Within HSE06, a Pd substitutional (PdC) in C in Fd-3m (charge -1, spin 3/2, about Td symmetry, nucleus: C with 4 C at 1.54 Å, 4.62 Å from the atom with the most spin, mean of 4 alike) is found to have an A_iso(¹³C) of 1.59 MHz, a dipolar part of the ¹³C hyperfine interaction, (A∥ − A_iso)/2 of 0.12 MHz, a net unpaired spin inside the atomic Voronoi polyhedron of 0.002 electrons, a spin-up minus spin-down s occupation in the atom's PAW sphere of 0.001 electrons and a site-projected net spin of p character (PAW sphere) of 0.001 electrons.
Within HSE06, the C-Cl pair (CSi–ClC) in 4H-SiC in P63mc (4H polytype, charge +2, spin 1/2, on the hexagonal site of Si and the quasi-cubic site of C, about Cs symmetry, nucleus: C with 1 C at 1.57 Å and 3 Si at 1.91 to 1.95 Å, 1.57 Å from the atom with the most spin, mean of 2 alike) is found to have an A_iso(¹³C) of -17.2 MHz, a dipolar part of the ¹³C hyperfine interaction, (A∥ − A_iso)/2 of 1.71 MHz, a net unpaired spin inside the atomic Voronoi polyhedron of 0.015 electrons, a spin-up minus spin-down s occupation in the atom's PAW sphere of -0.003 electrons and a site-projected net spin of p character (PAW sphere) of -0.008 electrons.